formula; symmetry; functional; result
ordered AgIn0.5Al0.5SeS; C2; r2SCAN's bands fitted to HSE06's (with spin-orbit coupling); HSE06 band gap of the underlying bands, including spin–orbit coupling 1.93 eV
fresnoite (Ba2TiSi2O8); -; r²SCAN; magnetization M 0.0 μB/atom
ordered SrSe0.5S0.5; R-3m; r2SCAN+rVV10, harmonic; "minimum optical phonon frequency at q = 0 (r2SCAN, imaginary given as negative) 106 1/cm; max. phonon frequency at q = 0 (r2SCAN, without NAC) 216 1/cm; r2SCAN minimum phonon frequency ω_min over cell-doubling modes (< 0 if imaginary) 65 1/cm; r²SCAN minimum phonon frequency (negative if imaginary, otherwise set to 0) 0 1/cm; max. phonon freq. (r2SCAN) 269 1/cm; r2SCAN phonon frequency averaged over all modes 141 1/cm"
ordered TiSe1.5S1.5; Pm; r2SCAN+rVV10; magnetization M 0.0 μB/atom
Rb3InBi2; Ibam; r²SCAN; "modulus of rigidity (G) 6 GPa; Young's modulus E 15 GPa"
Pt7InGe2; I4/mmm; anisotropic Eliashberg theory in r2SCAN; Tc (anisotropic Eliashberg, r2SCAN) 0.0 K
Zr5VSb2(1 0 0); I4/mcm; r²SCAN; E_vac − EF 3.9 eV
Cu5Ge2; Cmcm; r²SCAN; "intermediate-to-maximum principal plasma frequency ratio 0.96; integrated solar absorptance A_sol of an optically flat surface 21 %; daylight transmittance at a film thickness of 200 nm 0.00 %; Q_LSP (−ε′/ε″) at 555 nm 1.09; reflectivity at 555 nm 67 %; ΔR between polarizations at 555 nm 19 points"